DFT results

compound & space group & case & theory & remark & result \\
\hline
rhombohedral Ca$_{2}$N & #166 & - & DFT-r2SCAN & - & near-Fermi-level density of states (DOS, window half-width ≈ 0.2 eV) 0.267 states/eV per atom; average band velocity magnitude at E$_{F}$ 5.126 10⁵ m/s \\
tetragonal ZnNiCaP$_{2}$(100) & #119 & 7.7 Å slab & DFT-r2SCAN & doubtful & near-Fermi-level density of states (DOS, window half-width ≈ 0.2 eV) 0.519 states/eV per atom \\
orthorhombic AlYSi(110) & #63 & 3.7 Å slab & WC & - & near-Fermi-level density of states (DOS, window half-width ≈ 0.2 eV) 0.787 states/eV per atom \\
hcp Hf & P63/mmc & (10-10) surface, 8.2 Å film & DFT-PBEsol & - & near-Fermi-level density of states (DOS, window half-width ≈ 0.2 eV) 1.256 states/eV per atom \\
tetragonal MoTiC(100) & #119 & 4.2 Å slab & DFT (LDA) & - & near-Fermi-level density of states (DOS, window half-width ≈ 0.2 eV) 0.723 states/eV per atom \\
monoclinic NiRuGe$_{2}$(001) & #4 & 14.2 Å slab & DFT-r2SCAN & - & near-Fermi-level density of states (DOS, window half-width ≈ 0.2 eV) 0.494 states/eV per atom \\
trigonal Zr$_{2}$HfN$_{3}$(10-10) & #164 & 11.1 Å slab & WC & - & near-Fermi-level density of states (DOS, window half-width ≈ 0.2 eV) 0.354 states/eV per atom \\
monoclinic CuCoTe$_{4}$(001) & #14 & 6.3 Å slab & DFT-PBE & - & near-Fermi-level density of states (DOS, window half-width ≈ 0.2 eV) 0.601 states/eV per atom \\
tetragonal Fe$_{2}$PCl & #99 & - & rev-vdW-DF2 & - & near-Fermi-level density of states (DOS, window half-width ≈ 0.2 eV) 0.671 states/eV per atom; average band velocity magnitude at E$_{F}$ 2.322 10⁵ m/s; spin polarisation in the vicinity of the Fermi level -23.62 %; maximum local spin moment 2.077 μ_B \\
tetragonal NiCoIrSi$_{6}$(100) & #107 & 3.9 Å slab & DFT-r2SCAN & - & near-Fermi-level density of states (DOS, window half-width ≈ 0.2 eV) 0.383 states/eV per atom \\
hexagonal NbTiN$_{2}$(11-20) & #187 & 8.9 Å slab & PW91 & - & near-Fermi-level density of states (DOS, window half-width ≈ 0.2 eV) 0.663 states/eV per atom \\
3R-NbS$_{2}$ & #160 & 2D slab, 2-layer & DFT (LDA) & - & near-Fermi-level density of states (DOS, window half-width ≈ 0.2 eV) 0.903 states/eV per atom \\
hexagonal FeGe(10-10) & #191 & 7.2 Å slab & DFT-PBE & - & near-Fermi-level density of states (DOS, window half-width ≈ 0.2 eV) 0.865 states/eV per atom; spin polarisation in the vicinity of the Fermi level -22.25 %; maximum local spin moment 2.224 μ_B \\
monoclinic Ir$_{5}$Ru & #12 & - & DFT (LDA) & - & near-Fermi-level density of states (DOS, window half-width ≈ 0.2 eV) 0.828 states/eV per atom \\
tetragonal Rh$_{2}$LaB$_{2}$C(100) & #139 & 7.7 Å slab & DFT-PBEsol & - & near-Fermi-level density of states (DOS, window half-width ≈ 0.2 eV) 0.361 states/eV per atom \\
hexagonal TiZrN$_{2}$(11-20) & #187 & 4.6 Å slab & DFT (LDA) & - & near-Fermi-level density of states (DOS, window half-width ≈ 0.2 eV) 0.732 states/eV per atom \\
hexagonal TaSiC$_{2}$(11-20) & #186 & 6.4 Å slab & RPBE & - & near-Fermi-level density of states (DOS, window half-width ≈ 0.2 eV) 0.248 states/eV per atom \\
hexagonal HfScSi(11-20) & #194 & 9.3 Å slab & RPBE & - & near-Fermi-level density of states (DOS, window half-width ≈ 0.2 eV) 1.147 states/eV per atom \\
HfSTe & C2/m & sheet, 2 layers & DFT (LDA) & - & near-Fermi-level density of states (DOS, window half-width ≈ 0.2 eV) 0.171 states/eV per atom \\
cubic In$_{2}$Pt(111) & #225 & 7.3 Å slab & DFT-PBE & doubtful & near-Fermi-level density of states (DOS, window half-width ≈ 0.2 eV) 0.566 states/eV per atom \\
CuCoSi$_{2}$ & - & slab model of the (010) surface, ~11 Å thick, indexed on the ordered crystal's axes, outermost Cu replaced by Li & DFT-PBEsol & - & near-Fermi-level density of states (DOS, window half-width ≈ 0.2 eV) 0.408 states/eV per atom \\
SnSrP & - & slab model of the (100) surface, ~9 Å thick, indexed on the ordered crystal's axes, outermost Sn replaced by Ga & PBE+SOC & - & near-Fermi-level density of states (DOS, window half-width ≈ 0.2 eV) 0.248 states/eV per atom \\
monoclinic MoWTa$_{2}$N$_{4}$(010) & #8 & 7.6 Å slab & BLYP & - & near-Fermi-level density of states (DOS, window half-width ≈ 0.2 eV) 0.443 states/eV per atom \\
AgPb & Pm-3m & (110) surface, 10.4 Å film & DFT-PBE & - & near-Fermi-level density of states (DOS, window half-width ≈ 0.2 eV) 0.516 states/eV per atom \\
Ta & Im-3m & (111) surface, 16.3 Å film & DFT-PBE & - & near-Fermi-level density of states (DOS, window half-width ≈ 0.2 eV) 1.258 states/eV per atom \\
cubic Fe & #225 & - & DFT-PBE & doubtful & near-Fermi-level density of states (DOS, window half-width ≈ 0.2 eV) 1.738 states/eV per atom; average band velocity magnitude at E$_{F}$ 3.528 10⁵ m/s \\
B11 CuTi(110) & - & 6.6 Å slab & DFT (LDA) & - & near-Fermi-level density of states (DOS, window half-width ≈ 0.2 eV) 1.029 states/eV per atom \\
tetrataenite (FeNi) & - & (110) facet, 7.0 Å slab & DFT-PBEsol & - & near-Fermi-level density of states (DOS, window half-width ≈ 0.2 eV) 1.082 states/eV per atom; spin polarisation in the vicinity of the Fermi level -65.93 %; maximum local spin moment 2.919 μ_B \\
NbWGe2Si2 & C2/m & - & r2SCAN+rVV10 & - & near-Fermi-level density of states (DOS, window half-width ≈ 0.2 eV) 0.246 states/eV per atom \\
In2Bi & P63/mmc & - & DFT-PBE & doubtful & near-Fermi-level density of states (DOS, window half-width ≈ 0.2 eV) 0.434 states/eV per atom \\
B1 InN(001) & - & 11.6 Å slab & rev-vdW-DF2 & doubtful & near-Fermi-level density of states (DOS, window half-width ≈ 0.2 eV) 0.075 states/eV per atom \\
monoclinic NbTaPdS$_{6}$ & #8 & - & r2SCAN+D3(BJ) & - & near-Fermi-level density of states (DOS, window half-width ≈ 0.2 eV) 0.116 states/eV per atom \\